Calculated properties

cristobalite-type BPO4 (I-4), at 8 GPa by r²SCAN → lattice constant a 4.121 Å, lattice constant c 6.647 Å, density 3.111 g/cm³, mean distance to the nearest neighbour 1.465 Å, shortest distance from O to its first shell of neighbours 1.454 Å, longest distance from O to its first shell of neighbours 1.522 Å [experiment: BPO4 (high-cristobalite type, I-4) at ambient pressure: density 2.802 g/cm³ (X-ray density); BPO4 (tetragonal, I-4): a = 4.338, c = 6.651 Å (hydrothermally grown)]
α-TiCu4 by r²SCAN → density of states within about 0.2 eV of the Fermi level 0.483 states/eV per atom